r2SCAN+rVV10 predicts that the band of the bend of OH bonded to Si (mixed with the antisymmetric Si-O stretch of OH bonded to Si; motion of the slab's own bonds; the 2nd highest in wavenumber of 4 such; one mode per cell) at the reacting site before the step O-H* + HfCl4 → O-HfCl3* + HCl on amorphous SiO₂ surface carrying 4.1 × 10¹⁴ OH/cm² (supercell cross-section 1.5 nm²) (remark: such values missed their lab check in r2SCAN+rVV10; one small patch, and a learned potential made the glass) has a harmonic frequency ω of 1034 cm-1.
rev-vdW-DF2 predicts that the band of the symmetric C-H stretch of CH3 bonded to Si (the lower in wavenumber of 2 such; one mode per cell) at the reacting site after the step O-H* + SiMe2(NMe2)2 → O-SiMe2(NMe2)* + HNMe2 on hydroxylated monoclinic HfO2(-111), with 2.3 terminal OH and 2.3 bridging OH per nm² (1.3 nm² cell) (remark: such values missed their lab check in r2SCAN+rVV10; the product may have lower forms) has a harmonic frequency ω of 2901 cm-1.
rev-vdW-DF2 predicts that the band of the O-H stretch of OH bonded to Ge and Hf (one mode per cell) at the reacting site after the step O-H* + HfCl4 → O-HfCl3* + HCl on OH/H-terminated Ge(100)-(2×1) (one of each per dimer, all OH on the same side of the dimer row) (supercell cross-section 1.3 nm²) (remark: the product may have lower forms) has a harmonic frequency ω of 3501 cm-1.
r2SCAN gives C on N's site next to O on N's site in beta-Si3N4 (P63/m) (charge 0, Cs symmetry, local vibrational mode: the only one, mainly a stretch of Si-C) a harmonic frequency ω of 1197 cm-1, a harmonic frequency with ¹³C substituted for ¹²C at the defect C atom of 1162 cm-1 and a wavenumber ν̃ in the harmonic approximation (Si-30 replacing one Si-28 atom 1.71 Å away from the defect's C) of 1192 cm-1.
PBEsol predicts that the band of the bend of CH bonded to two C and Ru (mixed with the C-C stretch of CH bonded to two C and Ru; skeletal bend at CH bonded to two C and Ru; the highest in wavenumber of 6 such; 2 modes per cell) at the reacting site after the step Si-H* + RuCp2 → Si-Ru(C5H5)* + CpH on Si(100)-(2×1), with one H on each dimer atom (1.2 nm² cell) (remark: the product may have lower forms) has an intensity-weighted mean harmonic frequency of 1388 cm-1.
RPBE at r2SCAN's lattice gives In on Sn's site next to interstitial H in rutile SnO2 (P42/mnm) (charge 0, C1 symmetry, local vibrational mode: the 2nd highest of 3, a bend or wag of H across its bond to O) a harmonic frequency ω of 1183 cm-1.
r2SCAN predicts that Ca on Al's site next to interstitial H in α-Al2O3 (R-3c) (charge +2, C1 symmetry, local vibrational mode: the highest of 2, mainly a stretch of O-H) (remark: rough, as the stretch pulls hard on its neighbours) has a harmonic frequency ω of 3315 cm-1, an ω_harm (defect H → D) of 2411 cm-1 and a harmonic LVM frequency with one ¹⁶O located 0.99 Å from the defect H replaced by ¹⁸O of 3305 cm-1.
rev-vdW-DF2 predicts that the band of the in-plane vibration of H bonded to three Ru (the higher in wavenumber of 2 such; 6 modes per cell) on Ru(0001), with a full layer of H in fcc hollows (supercell cross-section 1.0 nm²) (remark: such values missed their lab check in r2SCAN+rVV10) has an intensity-weighted mean harmonic frequency of 906 cm-1.